a-InGaZnO₄ model prepared by cooling at 270 K/ps, O atom (bonded to 2 In, 1 Ga and 1 Zn; 3.66 Å from the defect) at an O vacancy (charge 0; the missing O was bonded to 2 In and 1 Ga; nearest metals In at 1.7 Å, In at 1.8 Å, Ga at 2.4 Å, Ga at 3.5 Å and In at 3.7 Å) / r2SCAN (remark: not checked against measurements; a learned potential made the glass; includes a lasting rearrangement of the glass; with the core hole its sign may differ) / initial-state O 1s binding-energy shift (relative to its element's mean in the defect-free film) 0.14 eV / initial-state O 1s binding-energy shift (relative to the same atom without the defect) -0.11 eV